First-principles data

Task: estimate the GGA-PBE result for In substituting for Pd in LiPd2Cu in Fm-3m (1 in 16).
Answer: ΔE_sub -0.65 eV